Simulation summary

TlInCl2 (space group Pmma, no. 51) | r2SCAN+rVV10 | ρ: 5.61 g/cc | atomization energy per atom: 3.00 eV per atom